crystal; space group; theory; ΔE_mix vs. P63mc BAs and P63mc BP [meV/atom]
B2AsP; Cm; RPA@r²SCAN; 19.18